Formula; Space group; System; Functional; Remark; Result
orthorhombic NaCd; Pmmn, no. 59; (010) surface plane, t_film = 13.1 Å; LDA; -; E_surf 0.47 J/m²
monoclinic ordered InSe0.75S0.25; C2/m, no. 12; -; r2SCAN+D3(BJ); -; volume 28.9 Å^3/atom
trigonal VMoN2; P3m1, no. 156; Fe substitutional on vanadium (Fe_V) (site 1 of 2), 12.5% Fe doping; PBEsol; -; "density of states within about 0.4 eV of the Fermi energy 0.452 states/eV per atom; spin polarisation of the electronic states near the Fermi level 6.26 %; total spin magnetic moment of the cell 1.742 μ_B; max. atomic spin moment m_s 1.969 μ_B"
zinc-blende Si0.5Ge0.5; -; -; r2SCAN; -; volume 21.3 Å^3/atom
trigonal ordered In0.5Ga0.5N; P3m1, no. 156; (11-20) surface plane, t_film = 10.1 Å; HSE06@PBE; -; CBM depth below vacuum 4.43 eV
potassium chloride; -; (001)-oriented film, ~12 Å thick; LDA; -; valence band maximum below the vacuum level 6.45 eV
epsilon-Ag3Sn; Pmmn, no. 59; (100) surface plane, t_film = 12.2 Å; RPBE; doubtful: it includes the strain energy of another functional's geometry; E_surf 0.41 J/m²
trigonal Ti3Co3GeSi2; P31m, no. 157; -; PBEsol; -; density of states within about 0.4 eV of the Fermi energy 0.742 states/eV per atom
ZrSiC2; P3m1; -; PBE; -; "calculated largest gap near E_F 0.695 eV; calculated energy gap between occupied and unoccupied states 0.695 eV"
orthorhombic Sb2S2BrI; Pmn21, no. 31; 2D sheet, N = 2 layers; PBEsol+D3; -; calculated smallest valence-to-conduction band gap at the same k-point 1.583 eV
orthorhombic Pb6ZnSnSe3Te5; Amm2, no. 38; -; SevenNet-0 (machine-learned potential); -; volume 31.7 Å^3/atom
monoclinic GaAl2N2As; P21, no. 4; (100) surface plane, t_film = 5.2 Å; HSE06@PBE; -; CBM depth below vacuum 3.86 eV